With r²SCAN0, we obtain for YAG (Y3Al5O12) (space group Ia-3d) a Debye temperature θ$_D$ of 765 K. In experiments on it, the Debye temperature is 747 K (garnet, from elastic constants).

With HSE06+D3, we obtain for AlNb$_2$C MAX phase (space group P6$_3$/mmc) a Debye temperature θ$_D$ of 612 K. Experimentally, it has a Debye temperature of 540 K (211 MAX phase, calorimetric).